First-principles data

Calculations on CeThO4 (space group P4/mmm) (temperature: 600) with Boltzmann equation in r²SCAN yield an orientationally averaged κ_lat at 600 K from r2SCAN of 5.1 W/m-K, a r2SCAN BTE phonon thermal conductivity κph in the direction of poorest heat conduction at 600 K of 4.56 W/m-K, a max-to-min anisotropy ratio of the phonon thermal conductivity at 600 K from r²SCAN BTE calculations of 1.19, an average relative linewidth ⟨Γ/ω⟩ at 600 K from the r2SCAN phonon Boltzmann equation of 5.3 % and a coherence fraction κC/(κP + κC) at 600 K from r2SCAN BTE calculations of 10 %.